DFT results

Calculations on F on O's site next to Lu on Hf's site in monoclinic HfO2 in P21/c (on the O site with 3 Hf neighbours at a mean 2.08 Å, net spin 0 μB at charge 0 and 1 μB at charge -1) with DD-r2SCAN (remark: depends on the cell's size; such values missed their lab check) yield a vertical photoionization energy for electron emission from charge state -1 of 1.54 eV.
With HISS, we obtain for Te on O's site in bixbyite In2O3 in Ia-3 (net spin 1 μB at charge +5 and 0 μB at charge +4) (remark: one charge is never the lowest (negative U); it has rearranged away from the named sites; an unsure charge correction; the host also self-traps holes; such values missed their lab check) a vertical valence-band-to-defect transition energy, initial charge +5 of 2.03 eV.